Crystal  Space group  System  experiment  Functional  Result
Mg3Zn2O5  C2/m, #12  biaxial ε∥ = -0.75%, (010) plane  -  HSE06  unit cell dimension a 9.854 Å; b 3.007 Å; c-axis lattice parameter 7.270 Å; theoretical density 5.026 g/cm^3; average nearest-neighbour interatomic distance 2.092 Å; minimum distance from Mg to its nearest neighbors 2.080 Å
MgAg2SiSSe3  Cm  -  -  HSE06  unit cell dimension a 8.013 Å; b 8.118 Å; c-axis lattice parameter 7.202 Å; theoretical density 4.563 g/cm^3; average nearest-neighbour interatomic distance 2.342 Å; angle β between the conventional lattice vectors a and c 123.4 degrees
Ga2SeS3  P1  -  -  r2SCAN  unit cell dimension a 3.719 Å; b 5.977 Å; c-axis lattice parameter 6.880 Å; theoretical density 3.755 g/cm^3; average nearest-neighbour interatomic distance 2.244 Å; Se–neighbour distance averaged over the 2 closest atoms 2.327 Å
Ti3V3C2N4  P3m1  -  -  r2SCAN  unit cell dimension a 2.961 Å; c-axis lattice parameter 14.53 Å; theoretical density 5.669 g/cm^3; average nearest-neighbour interatomic distance 2.076 Å
Au2Al2Se3Te  C2, #5  under 6 GPa  -  r2SCAN  unit cell dimension a 11.32 Å; b 6.152 Å; c-axis lattice parameter 5.860 Å; theoretical density 7.514 g/cm^3; average nearest-neighbour interatomic distance 2.427 Å; minimum distance from Se to its nearest neighbors 2.374 Å
B3 zinc oxide  -  -  a = 4.47 Å (zinc-blende); ZnO (zincite, P63mc): density 5.675 g/cm³ (298 K, theoretical, from X-ray diffraction)  PBEsol  unit cell dimension a 4.559 Å; theoretical density 5.704 g/cm^3; average nearest-neighbour interatomic distance 1.974 Å; Zn–neighbour distance averaged over the 4 closest atoms 1.974 Å
ClF (chlorine monofluoride)  P21/c, #14  under 1.5 GPa  -  HSE06+D3  unit cell dimension a 6.187 Å; b 3.863 Å; c-axis lattice parameter 6.374 Å; theoretical density 2.452 g/cm^3; average nearest-neighbour interatomic distance 1.626 Å; minimum distance from Cl to its nearest neighbors 1.626 Å
B2 nickel monoaluminide  -  -  a = 2.887 Å (B2), density 5.86 g/cm³  r2SCAN  unit cell dimension a 2.863 Å; theoretical density 6.060 g/cm^3; average nearest-neighbour interatomic distance 2.480 Å; Al–neighbour distance averaged over the 8 closest atoms 2.480 Å